Computed values

Pb₂SiC in Pmm2, orthorhombic, -3.6% uniaxial strain along [001]
functional: rev-vdW-DF2
electronic DOS in a window of about ±0.2 eV centered on the Fermi energy: 0.352 states/eV per atom
Fermi velocity averaged over the Fermi surface: 8.911 10⁵ m/s
uniaxial stress (tension positive): -1.588 GPa